Calculated properties

unmodified (001) face of monoclinic-phase WO₃, etch step CCl4(g) → CCl3 (near the surface, with no covalent bond to it) + Cl (on 1 W), where the CCl3 is held as a cation (CCl4 breaking its C-Cl bond), 1.08 nm² cell by r²SCAN+rVV10 (remark: the saddle may be that of another motion) => Bader charge of the reacting W atom at the transition state 3.14 e, Bader charge of the reacting O atom at the transition state -0.86 e, Bader charge of the reacting C atom at the transition state 0.51 e, Bader charge of the reacting Cl atom at the transition state -0.59 e
bare α-Al2O3(0001), reaction WF5* → WF4* + F* (further dissociation; following WF6 → WF5* + F*; the grafted W is bonded to three O of the surface), 1.37 nm² cell by r²SCAN+rVV10 (remark: the starting surface has a lower form) => Bader charge of the reacting W atom at the transition state 3.29 e, Bader charge of the reacting F atom at the transition state -0.84 e